Ga2NP in P3m1, (11-20) surface, 7.1 Å film / PW91 (remark: doubtful: it includes the strain energy of another functional's geometry) / surface energy: 0.45 J/m²
trigonal Cd2PCl(11-20) surface in #156, 8.6 Å film / PBEsol / surface energy: 0.21 J/m²
tetragonal Zn5SSe4(1 0 0) surface in #119, 4.0 Å film / PET-MAD-S 1.6 (machine-learned potential) / surface energy: 0.38 J/m²
hexagonal GeTe (germanium telluride) in #194, (10-10) surface, 18.4 Å film / PBE (remark: doubtful: it includes the strain energy of another functional's geometry) / surface energy: 0.23 J/m²
orthorhombic CoPtNiAl3(0 1 0) surface in #38, 8.2 Å film / SevenNet-l3i5 (machine-learned potential) / surface energy: 1.22 J/m²
orthorhombic ScGaO3(1 0 0) surface in #62, 8.1 Å film / CHGNet 0.3.0 (machine-learned potential) / surface energy: 0.97 J/m²
w-aluminum nitride(11-20) surface, 4.7 Å film / PET-OMat-S (machine-learned potential) / surface energy: 2.31 J/m²
CuPt-ordered InGaSb2(11-20) surface, 8.9 Å film / SevenNet-l3i5 (machine-learned potential) / surface energy: 0.30 J/m²